DFT results

r²SCAN run on ScZrPt6 (P63/mmc, hexagonal) finished: rigidity modulus = 95 GPa, E = 249 GPa
r²SCAN+U run on Ca3Fe2Re2O12 (P1, triclinic) finished: rigidity modulus = 59 GPa, E = 153 GPa
r²SCAN run on Mo2CoB2 (Immm, orthorhombic) finished: rigidity modulus = 211 GPa, E = 521 GPa
r²SCAN run on Fe4AlGe (C2/m, monoclinic) finished: rigidity modulus = 71 GPa, E = 184 GPa
r²SCAN+rVV10 run on Sc2TiN3 (I4/mmm, tetragonal) finished: rigidity modulus = 187 GPa, E = 446 GPa
r²SCAN run on VAs6O12 (R-3, rhombohedral) finished: rigidity modulus = 15 GPa, E = 36 GPa
r²SCAN run on Zr6CoAs2 (P-62m) finished: rigidity modulus = 72 GPa, E = 183 GPa
r²SCAN run on ScB4 (P4/mbm, tetragonal) finished: rigidity modulus = 106 GPa, E = 266 GPa
PBEsol run on CaAuGa (Pnma, orthorhombic) finished: rigidity modulus = 29 GPa, E = 77 GPa
r²SCAN+U run on NaSrVF6 (P212121, orthorhombic) finished: rigidity modulus = 15 GPa, E = 40 GPa
r²SCAN+rVV10 run on Dy3Pd2In3 (P-62m) finished: rigidity modulus = 37 GPa, E = 97 GPa
r²SCAN+U run on ZnNi4O5 (C2/m) finished: rigidity modulus = 100 GPa, E = 258 GPa
r²SCAN run on Li4Sr3Ge2N6 (C2/m, monoclinic) finished: rigidity modulus = 59 GPa, E = 146 GPa
r²SCAN run on MgAg5 (P-62m, hexagonal) finished: rigidity modulus = 29 GPa, E = 79 GPa
r²SCAN+rVV10 run on RbCO2N5 (Cc, monoclinic) finished: rigidity modulus = 9 GPa, E = 24 GPa
r²SCAN run on YPdZn (P-62m, hexagonal) finished: rigidity modulus = 26 GPa, E = 72 GPa
r²SCAN+rVV10 run on LaRhGa4 (Pmma, orthorhombic) finished: rigidity modulus = 46 GPa, E = 118 GPa
r²SCAN+rVV10 run on Na2N2F (R-3m, rhombohedral) finished: rigidity modulus = 27 GPa, E = 68 GPa
r²SCAN run on La3BiO6 (I213, cubic) finished: rigidity modulus = 37 GPa, E = 99 GPa
r²SCAN run on SrHfP2 (R-3m, rhombohedral) finished: rigidity modulus = 57 GPa, E = 140 GPa
r²SCAN+rVV10 run on Ba2Si3O8 (P21/c) finished: rigidity modulus = 35 GPa, E = 89 GPa
r²SCAN+rVV10 run on KNd3Te4 (R-3m, rhombohedral) finished: rigidity modulus = 20 GPa, E = 51 GPa
r²SCAN run on Sc6N5 (C2/m, monoclinic) finished: rigidity modulus = 137 GPa, E = 325 GPa
r²SCAN+rVV10 run on RbTlTiO3 (Pnma) finished: rigidity modulus = 16 GPa, E = 40 GPa